DFT results

Task: estimate the rev-vdW-DF2 result for solid Sn(C6H11S)4 (C6H11S has SMILES [S-]C1CCCCC1) (molecular crystal in the P42/n structure, primitive cell of 2 formula units) (remark: this method missed its lab check on differences between like compounds; melting and decomposition are ignored; this method overstates metal-organics' vapor pressures, on average over tenfold; a very soft mode may overstate the entropy and pressure; this functional's sublimation energies depend on the pseudopotentials).
Answer: log10 of the vapor pressure in Pa (25 °C) -10.3, log10 of the vapor pressure in Pa (175 °C) 0.4, log10 of the vapor pressure in Pa (225 °C) 2.5, log10 of the vapor pressure in Pa (275 °C) 4.2 and sublimation temperature at a vapor pressure of 1 Torr 489 K

Task: estimate the r2SCAN+rVV10//rev-vdW-DF2 result for Si$_{2}$I$_{6}$ in the solid state (crystal of discrete molecules packed in R-3, 1 f.u. in the primitive cell) (remark: the same calculation in rev-vdW-DF2 missed its lab check on differences between like compounds; melting and decomposition are ignored).
Answer: log10 of the vapor pressure in Pa (25 °C) -2.5, log10 of the vapor pressure in Pa (125 °C) 2.0, log10 of the vapor pressure in Pa (175 °C) 3.4, log10 of the vapor pressure in Pa (225 °C) 4.5 and sublimation temperature at a vapor pressure of 1 Torr 403 K

Task: estimate the PBE0-D4//rev-vdW-DF2 result for solid Zr(C6H10NO2)2(OtBu)2 (C6H10NO2 has SMILES CC([O-])=CC(=O)N(C)C) (molecular crystal, space group C2/c, Z = 2 in the primitive cell, hypothetical structure based on the Ti analogue) (remark: the same calculation in rev-vdW-DF2 missed its lab check on differences between like compounds; melting and decomposition are ignored; this method overstates metal-organics' vapor pressures, on average over tenfold).
Answer: log10 of the vapor pressure in Pa (25 °C) -1.0, log10 of the vapor pressure in Pa (75 °C) 2.2, log10 of the vapor pressure in Pa (125 °C) 4.7, log10 of the vapor pressure in Pa (175 °C) 6.5 and sublimation temperature at a vapor pressure of 1 Torr 346 K

Q: What does PBE0-D4//rev-vdW-DF2 give for solid Pd(C8H8NO)2 (C8H8NO has SMILES CC([O-])=Cc1ccccn1) (molecular crystal in the P21/c structure, primitive cell of 2 formula units) (remark: the same calculation in rev-vdW-DF2 missed its lab check on differences between like compounds; melting and decomposition are ignored; this method overstates metal-organics' vapor pressures, on average over tenfold)?
A: The log10 of the vapor pressure in Pa (25 °C) is -6.5, the log10 of the vapor pressure in Pa (150 °C) is 0.7, the log10 of the vapor pressure in Pa (200 °C) is 2.5, the log10 of the vapor pressure in Pa (250 °C) is 4.0 and the sublimation temperature at a vapor pressure of 1 Torr is 461 K.

Task: estimate the rev-vdW-DF2 result for solid Sn(Me)Cl3 (molecular crystal, space group Pna21) (remark: this method missed its lab check on differences between like compounds; melting and decomposition are ignored; this method overstates metal-organics' vapor pressures, on average over tenfold; this functional's sublimation energies depend on the pseudopotentials).
Answer: log10 of the vapor pressure in Pa (-25 °C) 0.2, log10 of the vapor pressure in Pa (25 °C) 2.6, log10 of the vapor pressure in Pa (75 °C) 4.3 and sublimation temperature at a vapor pressure of 1 Torr 287 K

Task: estimate the PBE0-D4//rev-vdW-DF2 result for solid Ru(C9H12)(C10H8) (C9H12 has SMILES C1=CC2CC=CC(C1)C2, C10H8 has SMILES c1ccc2ccccc2c1) (molecular crystal in the P-1 structure, primitive cell of 2 formula units) (remark: the same calculation in rev-vdW-DF2 missed its lab check on differences between like compounds; melting and decomposition are ignored; this method overstates metal-organics' vapor pressures, on average over tenfold).
Answer: log10 of the vapor pressure in Pa (25 °C) -2.4, log10 of the vapor pressure in Pa (100 °C) 1.3, log10 of the vapor pressure in Pa (150 °C) 3.0, log10 of the vapor pressure in Pa (200 °C) 4.4 and sublimation temperature at a vapor pressure of 1 Torr 395 K

Q: What does rev-vdW-DF2 give for solid Sn2(OiPr)2Cl2 (molecular crystal in the P21/c structure, primitive cell of 2 formula units) (remark: this method missed its lab check on differences between like compounds; melting and decomposition are ignored; this method overstates metal-organics' vapor pressures, on average over tenfold; the molecule's bonding changes as it leaves the crystal; this functional's sublimation energies depend on the pseudopotentials)?
A: The log10 of the vapor pressure in Pa (25 °C) is -5.6, the log10 of the vapor pressure in Pa (125 °C) is 0.4, the log10 of the vapor pressure in Pa (175 °C) is 2.4, the log10 of the vapor pressure in Pa (225 °C) is 3.9 and the sublimation temperature at a vapor pressure of 1 Torr is 442 K.

Q: What does r2SCAN-D4//rev-vdW-DF2 give for solid C22H49N3Si3 (SMILES C[Si](C)(C)N(C(=NC1CCCCC1)N([Si](C)(C)C)[Si](C)(C)C)C1CCCCC1) (molecular crystal in the P-1 structure, primitive cell of 2 formula units) (remark: the same calculation in rev-vdW-DF2 missed its lab check on differences between like compounds; melting and decomposition are ignored)?
A: The log10 of the vapor pressure in Pa (25 °C) is -3.0, the log10 of the vapor pressure in Pa (150 °C) is 3.0, the log10 of the vapor pressure in Pa (200 °C) is 4.5, the log10 of the vapor pressure in Pa (250 °C) is 5.7 and the sublimation temperature at a vapor pressure of 1 Torr is 398 K.

Task: estimate the PBE0-D4//rev-vdW-DF2 result for solid Gd(iPr-guan)3 (molecular crystal in the P-1 structure, primitive cell of 2 formula units) (remark: the same calculation in rev-vdW-DF2 missed its lab check on differences between like compounds; melting and decomposition are ignored; this method overstates metal-organics' vapor pressures, on average over tenfold).
Answer: log10 of the vapor pressure in Pa (25 °C) -1.8, log10 of the vapor pressure in Pa (150 °C) 4.2, log10 of the vapor pressure in Pa (200 °C) 5.7, log10 of the vapor pressure in Pa (250 °C) 6.9 and sublimation temperature at a vapor pressure of 1 Torr 369 K

Q: What does r2SCAN+rVV10//rev-vdW-DF2 give for solid Mn(CO)5Br (molecular crystal, space group Pnma, 4 formula units per primitive cell) (remark: the same calculation in rev-vdW-DF2 missed its lab check on differences between like compounds; melting and decomposition are ignored)?
A: The log10 of the vapor pressure in Pa (-25 °C) is -2.8, the log10 of the vapor pressure in Pa (25 °C) is 0.3, the log10 of the vapor pressure in Pa (75 °C) is 2.5 and the sublimation temperature at a vapor pressure of 1 Torr is 339 K.

Q: What does PBE0-D4//rev-vdW-DF2 give for Al(C$_{4}$H$_{10}$O)Cl$_{3}$(cr) (SMILES code CCOCC for C$_{4}$H$_{10}$O) (molecular crystal in the P21/c structure, primitive cell of 4 formula units) (remark: the same calculation in rev-vdW-DF2 missed its lab check on differences between like compounds; melting and decomposition are ignored; this method overstates metal-organics' vapor pressures, on average over tenfold)?
A: The log10 of the vapor pressure in Pa (25 °C) is 0.3, the log10 of the vapor pressure in Pa (50 °C) is 1.5, the log10 of the vapor pressure in Pa (100 °C) is 3.3, the log10 of the vapor pressure in Pa (150 °C) is 4.7 and the sublimation temperature at a vapor pressure of 1 Torr is 339 K.

Q: What does r2SCAN+rVV10//rev-vdW-DF2 give for solid Al2(dmae)2Cl4 (molecular crystal, space group P21/c, Z = 2 in the primitive cell, hypothetical structure based on the Ga analogue) (remark: the same calculation in rev-vdW-DF2 missed its lab check on differences between like compounds; melting and decomposition are ignored)?
A: The log10 of the vapor pressure in Pa (25 °C) is -9.8, the log10 of the vapor pressure in Pa (225 °C) is 0.5, the log10 of the vapor pressure in Pa (275 °C) is 1.9, the log10 of the vapor pressure in Pa (325 °C) is 3.0 and the sublimation temperature at a vapor pressure of 1 Torr is 559 K.